Calculations on the (11-20) surface of Hg2AsI in R3m (6.8 Å film) with PBEsol yield a conduction band minimum below the vacuum level of 3.91 eV. Calculations on tetragonal Cd2Te3Zn(100) in I-4m2 (thickness t = 6.8 Å) with PBE yield a conduction band minimum below the vacuum level of 3.75 eV. Calculations on the (110) surface of CsSc3Au2Te6 in C2/m (12.0 Å film) with optB88-vdW yield a conduction band minimum below the vacuum level of 4.31 eV. Calculations on rhombohedral MgO2Zn(11-20) in R-3m (thickness t = 6.1 Å) with LDA yield a conduction band minimum below the vacuum level of 4.38 eV.